TiCoPtAl (space group F-43m) by PBEsol+DMFT => largest paramagnetic-state d-shell local moment at long times 1.155 μ_B, largest instantaneous d-shell moment m_inst 1.621 μ_B
CuInOTe (space group P4/nmm) by r2SCAN+D4 (remark: doubtful: it includes the strain energy of another functional's geometry) => enthalpy of formation -0.7 eV/atom